Simulation summary

CoVSi (No. 38), +3% equibiaxial strain in (001), other strain components zero / DFT (PBEsol) / mean nearest-neighbor separation 2.415 Å / shortest Co–X distance (X in the first shell) 2.261 Å / longest Co bond length in the first coordination shell 2.734 Å
CoCu (R-3m), +1.5% uniaxial strain along [11-20], other dimensions held / DFT (PBE) / mean nearest-neighbor separation 2.506 Å / shortest Co–X distance (X in the first shell) 2.506 Å / longest Co bond length in the first coordination shell 2.572 Å